{"formula": "C6H4CuN6O2", "sg": "No. 11", "xc": "r2SCAN+rVV10", "E_hull [meV atom⁻¹]": 302, "cohesive energy per atom [eV/atom]": 5.03, "mass density [g/cm3]": 1.95}
{"formula": "KAg2RhCl8", "sg": "No. 2", "xc": "r2SCAN+rVV10", "E_hull [meV atom⁻¹]": 71, "cohesive energy per atom [eV/atom]": 2.90, "mass density [g/cm3]": 3.79}